Calculated properties

TASK gives tetragonal Ba<sub>2</sub>H<sub>2</sub>Se in I4/mmm, No. 139 (remark: doubtful) a hole mass (harmonic mean over directions) of 5.062 m_e.

r²SCAN predicts that tetragonal BaFPSr in P4/nmm, No. 129 has a hole mass (harmonic mean over directions) of 1.309 m_e.

PBEsol gives monoclinic CsI<sub>2</sub>In in C2/c, No. 15 a hole mass (harmonic mean over directions) of 0.683 m_e, a shear modulus (Hill average) of 2.62 GPa, a Young's modulus (Hill average) of 7.10 GPa, a Poisson's ratio (Hill average) of 0.356 and a longitudinal speed of sound in a polycrystal of 1.655 km/s.

HSE06 gives tetragonal As<sub>4</sub>CdIn<sub>2</sub>Sn in I-42m, No. 121 a hole mass (harmonic mean over directions) of 0.057 m_e.

r²SCAN predicts that monoclinic PbSSeSn in Cm, No. 8 has a hole mass (harmonic mean over directions) of 0.429 m_e, a shear modulus (Hill average) of 14.21 GPa, a Young's modulus (Hill average) of 35.59 GPa, a Poisson's ratio (Hill average) of 0.253 and a longitudinal speed of sound in a polycrystal of 2.562 km/s.

HLE17 predicts that rhombohedral MgPbSSe in R3m, No. 160 has a hole mass (harmonic mean over directions) of 0.393 m_e.

LDA gives monoclinic SSe<sub>3</sub>Te<sub>3</sub>Y<sub>4</sub> in C2, No. 5 (remark: doubtful) a hole mass (harmonic mean over directions) of 0.342 m_e.

rVV10 predicts that trigonal SSeSn<sub>6</sub>Te<sub>4</sub> in P3m1, No. 156 (remark: doubtful: the gap is so narrow that the bands may be inverted) has a hole mass (harmonic mean over directions) of 0.152 m_e.

r2SCAN+rVV10 gives KPbIrH6 in F-43m (remark: doubtful) a hole mass (harmonic mean over directions) of 2.728 m_e.

rVV10 predicts that Ga2Te5 in C2/m has a hole mass (harmonic mean over directions) of 0.257 m_e, a shear modulus (Hill average) of 13.25 GPa, a Young's modulus (Hill average) of 33.33 GPa and a Poisson's ratio (Hill average) of 0.257.

r²SCAN predicts that rhombohedral Hg<sub>2</sub>Mg<sub>2</sub>Te<sub>7</sub>Zn<sub>3</sub> in R3m, No. 160 has a hole mass (harmonic mean over directions) of 0.221 m_e.

r2SCAN+rVV10 gives ZrPt3S8 in P-3m1 a hole mass (harmonic mean over directions) of 1.446 m_e.

PBEsol predicts that orthorhombic CdLi<sub>2</sub>Se<sub>2</sub>SnTe<sub>2</sub> in Fmm2, No. 42 (remark: doubtful) has a hole mass (harmonic mean over directions) of 0.309 m_e.

PBEsol gives tetragonal Br<sub>2</sub>Cl<sub>4</sub>Cs<sub>2</sub>InNa in I4/mmm, No. 139 (remark: doubtful) a hole mass (harmonic mean over directions) of 1.351 m_e.

r²SCAN gives trigonal AlN<sub>6</sub>Sc<sub>2</sub>Y<sub>3</sub> in P3m1, No. 156 a hole mass (harmonic mean over directions) of 0.440 m_e.

SCAN gives orthorhombic BiIn<sub>2</sub>LaO<sub>6</sub> in Imm2, No. 44 (remark: doubtful) a hole mass (harmonic mean over directions) of 3.750 m_e.